Calculated properties

crystal & space group & method & result & experiment \\
\hline
Ba3Ag4S5 & P63/mmc, #194 & r²SCAN+rVV10 & density 5.54 g/cm³; energy above competing phases 22 meV/atom; cohesive energy 4.17 eV/atom & - \\
NaCl-type LuN & - & DFT-r2SCAN & density 11.81 g/cm³; cohesive energy 6.63 eV/atom & density = 11.6 g/cm³ (cubic, 298 K) \\
TmPdGe & Imm2, #44 & DFT-r2SCAN & density 10.30 g/cm³; energy above competing phases -54 meV/atom; states at Fermi level 0.34 per eV per atom & - \\
KNbO2 & P63/mmc, #194 & DFT-r2SCAN & density 5.39 g/cm³; energy above competing phases 20 meV/atom; cohesive energy 5.57 eV/atom & - \\
Zn2GaSe3Cl & P1, #1 & DFT (LDA) & density 4.94 g/cm³ & - \\
Re2Pd2Ag & P-3m1, #164 & BEEF-vdW & density 14.60 g/cm³; states at Fermi level 0.82 per eV per atom & - \\
NdVO4 & P6222, #180 & DFT-r2SCAN & density 4.17 g/cm³ & - \\
Ba2H2Te & I4/mmm, #139 & DFT-r2SCAN & density 4.97 g/cm³; cohesive energy 3.43 eV/atom & - \\